First-principles data

Within ωB97X-D3(BJ), gaseous Sn(OH)(dmap) (name: (1-dimethylamino-2-propoxo)(hydroxo)tin) is found to have a ZPE of 5.093 eV.
gaseous Si(NSi2H6) (name: (disilylamido)silicon) was studied in ωB97X-D3(BJ), where its ZPE equals 1.570 eV.
Within ωB97X-D3(BJ), gaseous CH2FCl⁻ (doublet, in loosely held pieces, anion of: chlorofluoromethane) is found to have a ZPE of 0.696 eV, a minimum harmonic frequency ω_min of 70 cm-1 and a highest ν_harm of 3254 cm-1.
Within ωB97X-D3(BJ), gaseous CHF2I⁺ (doublet, cation of: difluoroiodomethane) is found to have a ZPE of 0.602 eV, a minimum harmonic frequency ω_min of 171 cm-1 and a highest ν_harm of 3181 cm-1.
Within ωB97X-D3(BJ), gaseous ScOCl⁺ (doublet, cation of: chlorooxoscandium) is found to have a ZPE of 0.086 eV.
gaseous PS2 (name: phosphorus disulfide) was studied in ωB97X-D3(BJ), where its ZPE equals 0.103 eV.
gaseous TaCl5⁻ (doublet, anion of: tantalum pentachloride) was studied in ωB97X-D3(BJ), where its ZPE equals 0.152 eV, its minimum harmonic frequency ω_min equals 15 cm-1 and its highest ν_harm equals 375 cm-1.
gaseous WCl2(OH) (name: dichloro(hydroxo)tungsten) was studied in ωB97X-D3(BJ), where its ZPE equals 0.428 eV, its minimum harmonic frequency ω_min equals 94 cm-1 and its highest ν_harm equals 3828 cm-1.
gaseous P(tBu)Cl2⁻ (doublet, anion of: (tert-butyl)dichlorophosphine) was studied in ωB97X-D3(BJ), where its ZPE equals 3.386 eV.
gaseous ReO(NH2) (name: amidooxorhenium) was studied in ωB97X-D3(BJ), where its ZPE equals 0.749 eV, its minimum harmonic frequency ω_min equals 191 cm-1 and its highest ν_harm equals 3676 cm-1.
Within ωB97X-D3(BJ), gaseous MoO2Cl(NMe2) (name: chloro(dimethylamido)dioxomolybdenum) is found to have a ZPE of 2.478 eV.
Within ωB97X-D3(BJ), gaseous GaI2 (name: gallium diiodide) is found to have a ZPE of 0.035 eV.
Within ωB97X-D3(BJ), gaseous ScOF⁺ (doublet, cation of: fluorooxoscandium) is found to have a ZPE of 0.106 eV.
Within ωB97X-D3(BJ), gaseous GeF4(py)⁻ (doublet, anion of: tetrafluoro(pyridine)germanium) is found to have a ZPE of 2.682 eV.
gaseous SnH3(NMe2)⁺ (doublet, cation of: (dimethylamido)trihydridotin) was studied in ωB97X-D3(BJ), where its ZPE equals 2.760 eV.
gaseous SnF3Br (name: bromotrifluorotin) was studied in ωB97X-D3(BJ), where its ZPE equals 0.191 eV, its minimum harmonic frequency ω_min equals 112 cm-1 and its highest ν_harm equals 678 cm-1.
gaseous Me2NNH2 (name: 1,1-dimethylhydrazine) was studied in ωB97X-D3(BJ), where its ZPE equals 2.997 eV.
Within ωB97X-D3(BJ), gaseous WCpH⁻ (doublet, anion of: (cyclopentadienyl)hydridotungsten) is found to have a ZPE of 2.378 eV.
Within ωB97X-D3(BJ), gaseous CF3CF2CH3⁺ (doublet, cation of: 1,1,1,2,2-pentafluoropropane) is found to have a ZPE of 1.736 eV.
Within ωB97X-D3(BJ), gaseous WSF⁻ (triplet, anion of: fluorosulfidotungsten) (remark: a ground state's spin is unsure) is found to have a ZPE of 0.072 eV.
Within ωB97X-D3(BJ), gaseous GeMe(OH)2⁺ (singlet, cation of: dihydroxo(methyl)germanium) is found to have a ZPE of 1.774 eV.
gaseous Al(tBu)3⁺ (doublet, cation of: tris(tert-butyl)aluminium) was studied in ωB97X-D3(BJ), where its ZPE equals 9.919 eV.
gaseous RhFCl⁻ (triplet, anion of: chlorofluororhodium) was studied in ωB97X-D3(BJ), where its ZPE equals 0.061 eV.
gaseous InMe3(PMe3) (name: trimethyl(trimethylphosphine)indium) was studied in ωB97X-D3(BJ), where its ZPE equals 6.005 eV.
Within ωB97X-D3(BJ), gaseous SiHF2I⁺ (doublet, cation of: difluoroiodosilane) is found to have a ZPE of 0.423 eV, a minimum harmonic frequency ω_min of 69 cm-1 and a highest ν_harm of 2398 cm-1.
gaseous TiCpCl⁻ (quartet, anion of: chloro(cyclopentadienyl)titanium) was studied in ωB97X-D3(BJ) (remark: a ground state's spin is unsure), where its ZPE equals 2.277 eV.
gaseous ReOCl2⁻ (singlet, anion of: dichlorooxorhenium) was studied in ωB97X-D3(BJ), where its ZPE equals 0.132 eV.
Within ωB97X-D3(BJ), gaseous SiMe3⁻ (singlet, anion of: trimethylsilyl radical) is found to have a ZPE of 2.944 eV.
gaseous PdO (name: palladium monoxide) was studied in ωB97X-D3(BJ), where its ZPE equals 0.034 eV and its harmonic frequency equals 553 cm-1.
gaseous Ge(OAc)2⁺ (doublet, cation of: bis(acetato)germanium) was studied in ωB97X-D3(BJ), where its ZPE equals 2.827 eV.
Within ωB97X-D3(BJ), gaseous Co(CO)2(NO)(OH2)⁻ (doublet, in loosely held pieces, anion of: aquadicarbonyl(nitrosyl)cobalt) is found to have a ZPE of 1.269 eV.
gaseous IF6 (name: iodine hexafluoride) was studied in ωB97X-D3(BJ), where its ZPE equals 0.323 eV, its minimum harmonic frequency ω_min equals 118 cm-1 and its highest ν_harm equals 652 cm-1.